Within B3LYP-D4/C-PCM with 12 explicit outer waters, aqueous [Ni(OH)4(H2O)2]²⁻ (octahedral, triplet) is found to have a mean Ni–OH bond distance of 2.082 Å, a mean Ni–O(water) bond distance of 2.227 Å, a total number of HBs donated to the outer solvating waters of 6 and a number of H-bonds accepted by the solute from the outer waters of 9.
Within B3LYP-D4/C-PCM with 12 explicit outer waters, aqueous [Ni(OH)3(H2O)3] (octahedral, doublet) is found to have a mean Ni–OH bond distance of 1.875 Å, a mean Ni–O(water) bond distance of 2.118 Å, an average number of hydrogen bonds donated to outer-sphere water molecules of 6.7 and an avg. no. of H-bonds accepted from outer H₂O of 6.